DFT results

According to r2SCAN on r2SCAN+rVV10 geometries, a C atom (bonded to H, 2 C and Y; one of 15 alike) of intact adsorbed YCp3 on α-cristobalite SiO₂(101) with 4.9 Q³ silanols/nm² (0.61 nm⁻² coverage) has a Bader charge of C (ground state) of -0.19 e, a Bader charge of C (with the core hole, counting its charge) of -1.28 e, an adsorbate's gain of Bader electrons with the core hole (which overstates the charge transfer) of 0.07 and a range of the initial-state C 1s shifts over the like atoms (highest less lowest) of 0.24 eV.
According to r2SCAN on r2SCAN+rVV10 geometries, a C atom (bonded to 3 H and O; one of 4 alike) of intact adsorbed Hf(OMe)4 on hydroxylated α-Al2O3(0001), with 15.3 bridging OH per nm² (coverage 0.73 per nm²) has a Bader charge of C (ground state) of 0.54 e, a Bader charge of C (with the core hole, counting its charge) of -0.55 e, an adsorbate's gain of Bader electrons with the core hole (which overstates the charge transfer) of 0.09 and a range of the initial-state C 1s shifts over the like atoms (highest less lowest) of 0.36 eV.